First-principles data

Crystal & System & Method & Remark & Result \\
\hline
the gas-phase dissociative ionization e⁻ + MoFCl5 → MoCl5⁺ + F + 2 e⁻ & - & B2GP-PLYP-D3(BJ)//ωB97X-D3(BJ) & not checked against measurements & thermodynamic threshold (T = 0 K) 11.87 eV \\
alpha-quartz SiO2 & Sb_Si defect, global-minimum configuration found for each charge state & r²SCAN & the supercell may bias an open shell's anisotropy; not checked against measurements & P_min (q = 0), lowest principal value of the elastic dipole tensor P_ij (P > 0 for expansion) -0.6 eV; middle principal value of the elastic dipole tensor P_ij at q = 0 (positive = expands the crystal) 2.9 eV; highest principal component of the elastic dipole tensor, P_max (charge state 0, positive for expansion of the host) 9.8 eV \\
hydroxylated monoclinic ZrO2(-111), with 4.5 bridging OH per nm² & C atom (in C6H17N2OZr; bonded to 3 H and C; one of 2 alike) of the adsorbed product of the step O-Zr(NEtMe)3* + H2O → O-Zr(NEtMe)2(OH)* + HNEtMe (earlier: Zr(NEtMe)4 binds at O-H and loses NEtMe as HNEtMe), coverage 0.75 per nm² & r²SCAN ΔSCF on r²SCAN+rVV10 geometries & not checked against measurements; the product may have lower forms & core-level C 1s binding-energy shift (relative to C bonded to 3 H and C in gaseous Zr(NEtMe)4) -0.34 eV; initial-state part of the C 1s shift (relative to C bonded to 3 H and C in gaseous Zr(NEtMe)4) 0.35 eV; final-state (screening) part of the C 1s shift (relative to C bonded to 3 H and C in gaseous Zr(NEtMe)4) -0.69 eV \\
wz-CoO(0001) with 5.7 bridging OH nm⁻², as a model of the native oxide on cobalt & MoO2Cl2 adsorbed, supercell area of 1.40 nm² & r²SCAN+rVV10 & includes a rearrangement of the surface & closest Mo···O contact, Mo of the molecule to O of the surface 1.79 Å; closest O···Co contact, O of the molecule to Co of the surface 1.95 Å; closest Cl···Co contact, Cl of the molecule to Co of the surface 2.32 Å; maximum Mo-Cl bond elongation upon adsorption 17 %; total Bader charge of the adsorbed molecule -0.60 e \\